DFT results

[DFT-PBEsol] ordered In0.25Ga0.5Al0.25As [Pmm2, #25], +1.6% biaxial strain parallel to (001), zero out-of-plane strain: softest optical mode frequency at q = 0 (negative if unstable) = 53.85 cm-1
[PET-OMAD-S (machine-learned potential)] PbSiGe6 [I-4, #82], biaxial ε∥ = +1%, (001) plane: energy difference ΔE with respect to the unstrained lattice = 1.274 meV atom⁻¹, direction-averaged in-plane stress σip (positive for tension) = 0.841 GPa
[DFT-r2SCAN] Li2O [Pnma], +0.5% uniaxial strain along [010]: static relative permittivity = 13.2; vs expt.: unstrained Li2O (Fm-3m): static permittivity = 8.1 (single crystal, 298 K)
[PET-OMAD-S (machine-learned potential)] Al3P2As [Imm2, #44]: ΘD (elastic) = 449.8 K
[RPA@PBEsol] NbAuAl [P63/mmc, #194] (remark: doubtful: it includes the strain energy of another functional's geometry): formation enthalpy = -0.33 eV per atom
[B1WC] ScInSe2 [P63/mmc, #194], +2% biaxial strain parallel to (0001), zero out-of-plane strain: calculated minimum direct band gap = 1.626 eV, energy difference ΔE with respect to the unstrained lattice = 5.767 meV atom⁻¹, direction-averaged in-plane stress σip (positive for tension) = 2.057 GPa
[DFT-HSE06] HfAu [P4/nmm, #129]: density of states within about 0.2 eV of the Fermi energy = 0.389 states/eV per atom, average Fermi velocity = 5.681 10⁵ m/s
[DFT-r2SCAN] PbGeSi4 [Imm2, #44]: mass density = 4.657 g cm⁻³, ⟨dNN⟩ = 2.438 Å, lattice parameter along the a axis = 4.021 Å, length of lattice vector b = 4.026 Å, c lattice constant = 17.27 Å, average Pb-site bond length (4 nearest neighbors) = 2.609 Å
[HSE06+BSE] Gd2S3-type Y2O3 [Pnma]: RI at 589 nm (incl. excitons) = 2.102; vs expt.: Y2O3 (Ia-3): refractive index = 1.859 (at 4000 nm, 295 K)
[DFT-PBEsol] NaTaF6 [Fm-3m] (remark: without LO-TO splitting): highest-frequency Γ mode without LO–TO splitting = 696 cm-1
[DFT (LDA)] ZrNiSi [Imma, #74]: density of states within about 0.2 eV of the Fermi energy = 0.943 states/eV per atom
[optB88-vdW] Sr4PdPt3As4 [C2, #5]: density of states within about 0.4 eV of the Fermi energy = 0.423 states/eV per atom
[PET-OMAD-S (machine-learned potential)] SnGeSi6 [P-42m]: elastic stiffness constant C44 = 51.57 GPa, VRH Poisson's ratio = 0.271, HV (empirical estimate) = 6.256 GPa, polycrystalline longitudinal sound velocity = 6.217 km/s, polycrystalline transverse sound velocity = 3.484 km/s, ΘD (elastic) = 412.7 K
[DFT-PBEsol] InB3AsSb3 [P3m1, #156]: density of states within about 0.2 eV of the Fermi energy = 0.260 states/eV per atom, elastic stiffness constant C11 = 137.6 GPa, elastic stiffness constant C12 = 54.75 GPa, elastic stiffness constant C13 = 11.92 GPa, elastic stiffness constant C33 = 65.78 GPa, elastic stiffness constant C44 = -4.35 GPa
[GLLB-SC] SnPbGe4S2Te4 [Cm], +3% biaxial strain in the (001) plane: calculated minimum direct band gap = 0.961 eV
[HISS] TiNiCuSi2 [I-4m2, #119], same cell size and shape as ZrNiCuSi2: softest optical mode frequency at q = 0 (negative if unstable) = 139.4 cm-1